DFT results

With r2SCAN+rVV10, we obtain for Fm-3m Co2MnSi(110) on Pnma CaSnO3(100) (remark: this method failed a lab check: work of separation) a work of separation of 1.84 J/m^2.